Simulation summary

Cd(OH)(H2O)2–TeH in an aqueous environment, before any attack on the bond shown by the dash by B3LYP-D4/C-PCM (remark: a structure keeps a stray imaginary mode) → Cd-Te distance (bond to the leaving group) 2.720 Å